First-principles data

Within r²SCAN, a Zn atom (bonded to 4 O; 2.48 Å from the defect) at an O vacancy (charge +2; the missing O was bonded to 1 Ga and 2 Zn; nearest metals Zn at 2.2 Å, Ga at 2.3 Å, Zn at 2.5 Å, Zn at 3.1 Å and Ga at 3.7 Å) in low-density a-InGaZnO₄ model with ρ = 5.53 g·cm⁻³ (remark: such values missed their lab check; a learned potential made the glass) is found to have a nuclear quadrupole coupling constant C_Q of ⁶⁷Zn of -23.8 MHz and an electric field gradient asymmetry parameter of 0.56. Within RPBE on rescaled r2SCAN geometries, O trapped at a vacancy of Al in NbAl3 in I4/mmm (the lowest of the inequivalent Al sites, O next to 4 Al and 1 Nb, including the vacancy's formation, O taken from H2O with release of H2, removed Al referred to the pure element) (remark: not checked against measurements) is found to have a solution energy without ZPE correction of 2.79 eV and a ΔE_sol (with r2SCAN ZPE correction) of 2.58 eV. The F_O-B_Si complex in α-quartz SiO₂ (charge -1, spin 1/2, about C1 symmetry, nucleus: O with 2 Si at 1.61 Å, 3.62 Å from the atom with the most spin) was studied in DD-PBE0 on HSE06 geometries (remark: this charge is never the stable one), where its isotropic part of the ¹⁷O hyperfine tensor equals -4.19 MHz, its A_dip(¹⁷O) (A∥ = A_iso + 2A_dip) equals -0.64 MHz, its ¹⁷O NQCC equals -5.54 MHz and its net unpaired spin inside the atomic Voronoi polyhedron equals 0.011 electrons. Within HSE06//r2SCAN+rVV10, the reaction HBr(g) → HBr(surface, split or whole) on initially bare (101̄0)-oriented AlN after a surface uptake of 2.2 × 10¹⁴ HBr/cm² (0.93 nm² cell) (remark: not checked against measurements) is found to have a mean ΔE_rxn from zero up to this coverage of -3.47 eV and a mean differential reaction energy over the coverage step from 1.1 per nm² to this coverage of -3.66 eV. P_O in rhombohedral YOF was studied in DD-RSH-CAM (remark: a further charge may be stable; this method missed its lab check), where its maximum stable charge state, q_max equals 5 e and its lowest stable charge state equals -1 e. Within r2SCAN+rVV10, the reaction HfI4 → HfI3* + I* at a full inhibitor layer of ethanol (bound by EtOH → C2H5O* + ½ H2; 5.7 per nm²), less one molecule per cell, on bare (0001) face of ruthenium (1.57 nm² cell) (remark: the inhibitors move aside, over an unknown barrier) is found to have a length of the reacting Hf–I bond in the transition-state structure of 4.11 Å and a length of the reacting I–Ru bond in the transition-state structure of 3.32 Å. The band of the scissor of SiH2 bonded to two Si (mixed with the scissor of SiH2 bonded to Si; one mode per cell) at the reacting site after the step Si2H6(g) → Si2H5* + H* (at the two atoms of one dimer (bare Si and bare Si)) on clean Si(001)-2×1 (2.4 nm² cell) was studied in GGA-PBEsol (remark: not checked against measurements; the product may have lower forms), where its infrared intensity I_⊥ (per cell, field perpendicular to the surface plane) equals 40 km/mol. Within LAK on r2SCAN geometries, an In atom (bonded to 4 O; 3.64 Å from the defect) at an O vacancy holding one H (charge -1; as H on metal; the missing O was bonded to 3 In; nearest metals In at 1.6 Å, In at 2.1 Å, Ga at 3.1 Å, In at 3.5 Å and In at 3.6 Å) in a-InGaO (In:Ga = 1:1) (remark: such values missed their lab check, which had only other elements; a learned potential made the glass; it may ionize in a larger cell; metals trap two of the electrons, and in HSE06 such forms are almost never as stable as charge +1) is found to have a ¹¹⁵In nuclear quadrupole coupling constant (C_Q) of -307 MHz.